{"formula": "Bi1 I1", "sg": "Fm-3m, No. 225", "xc": "optB88-vdW", "remark": "doubtful: it includes the strain energy of another functional's geometry", "ΔE relative to C2/m [meV atom⁻¹]": 535.2}
{"formula": "cubic perovskite BiFeO3", "xc": "PBE", "remark": "doubtful: it includes the strain energy of another functional's geometry", "ΔE relative to C2/m [meV atom⁻¹]": 95.81}
{"formula": "ordered Mg0.75Zn0.25O", "sg": "P4/mmm, No. 123", "xc": "rigid-ion Morse (force field)", "ΔE relative to C2/m [meV atom⁻¹]": 0.81}
{"formula": "HfZrO4", "sg": "Cmmm", "xc": "r2SCAN", "ΔE relative to C2/m [meV atom⁻¹]": 10.40}
{"formula": "anatase TiO2", "sg": "I41/amd, No. 141", "xc": "PBEsol+U", "remark": "doubtful: it includes the strain energy of another functional's geometry", "ΔE relative to C2/m [meV atom⁻¹]": -15.56}
{"formula": "Al1 Sn1", "sg": "P-6m2, No. 187", "xc": "PBE", "remark": "doubtful", "ΔE relative to C2/m [meV atom⁻¹]": 46.58}
{"formula": "Sb2Te3", "sg": "Immm", "xc": "LDA", "remark": "doubtful: it includes the strain energy of another functional's geometry", "ΔE relative to C2/m [meV atom⁻¹]": 53.00}
{"formula": "Al2 O3", "sg": "R3m, No. 160", "xc": "LDA", "ΔE relative to C2/m [meV atom⁻¹]": 65.66}
{"formula": "Al3 Ti1", "sg": "Pmm2, No. 25", "xc": "PBE", "remark": "doubtful: it includes the strain energy of another functional's geometry", "ΔE relative to C2/m [meV atom⁻¹]": -88.50}
{"formula": "ilmenite-type LiNbO3", "sg": "R-3, No. 148", "xc": "PBEsol", "ΔE relative to C2/m [meV atom⁻¹]": -23.74}
{"formula": "ordered Zr0.5Ti0.5N", "sg": "P4/mmm, No. 123", "xc": "r2SCAN", "remark": "doubtful: it includes the strain energy of another functional's geometry", "ΔE relative to C2/m [meV atom⁻¹]": 13.28}
{"formula": "tetragonal Bi2Pd", "xc": "LDA", "remark": "doubtful: it includes the strain energy of another functional's geometry", "ΔE relative to C2/m [meV atom⁻¹]": 43.44}
{"formula": "cubic BaBiO3", "sg": "Fm-3m, No. 225", "xc": "SevenNet-l3i5 (machine-learned potential)", "ΔE relative to C2/m [meV atom⁻¹]": 19.37}
{"formula": "ilmenite CdSnO3", "sg": "R-3", "xc": "SevenNet-0 (machine-learned potential)", "ΔE relative to C2/m [meV atom⁻¹]": -87.67}
{"formula": "Bi", "sg": "P4/nmm", "xc": "MACE-MPA-0 (machine-learned potential)", "remark": "doubtful", "ΔE relative to C2/m [meV atom⁻¹]": 0.44}
{"formula": "post-perovskite Ga2O3", "xc": "SevenNet-0+D3(BJ) (machine-learned potential)", "ΔE relative to C2/m [meV atom⁻¹]": 229.4}
{"formula": "monoclinic HfO2", "sg": "P21/c", "xc": "SCAN", "remark": "doubtful: it includes the strain energy of another functional's geometry", "ΔE relative to C2/m [meV atom⁻¹]": -76.88}
{"formula": "Cu1 In3", "sg": "P63/mmc, No. 194", "xc": "r2SCAN", "remark": "doubtful: it includes the strain energy of another functional's geometry", "ΔE relative to C2/m [meV atom⁻¹]": 83.82}
{"formula": "cubic TiO", "xc": "MACE-MPA-0 (machine-learned potential)", "ΔE relative to C2/m [meV atom⁻¹]": 74.25}
{"formula": "As1 Li1 Se2", "sg": "C2/m, No. 12", "case": "starting from the P-1 structure", "xc": "r2SCAN", "remark": "doubtful: it includes the strain energy of another functional's geometry", "ΔE relative to C2/m [meV atom⁻¹]": -0.05}
{"formula": "ordered PbS0.5Se0.5", "sg": "P4/mmm, No. 123", "xc": "PBE", "ΔE relative to C2/m [meV atom⁻¹]": 6.57}
{"formula": "Se", "sg": "Pm-3m, No. 221", "xc": "LAK", "remark": "doubtful: it includes the strain energy of another functional's geometry", "ΔE relative to C2/m [meV atom⁻¹]": 44.67}
{"formula": "ordered Mg0.5Zn0.5O", "sg": "P3m1, No. 156", "xc": "rigid-ion Morse (force field)", "ΔE relative to C2/m [meV atom⁻¹]": 95.74}
{"formula": "2H-Si0.5Ge0.5", "xc": "r2SCAN", "ΔE relative to C2/m [meV atom⁻¹]": 17.68}